Simulation summary

We ran r2SCAN's bands with HSE06+D3's correction to the gap (without spin-orbit coupling) on PbSnI4 (P21/m) (temperature: 300, doping: 20) and found that its calculated band gap of the bands used, negative for an overlap is 1.88 eV.
We ran r2SCAN's bands with HSE06's correction to the gap (without spin-orbit coupling) on GaAlO3 (R-3, no. 148) (temperature: 300, doping: 20) and found that its calculated band gap of the bands used, negative for an overlap is 6.08 eV.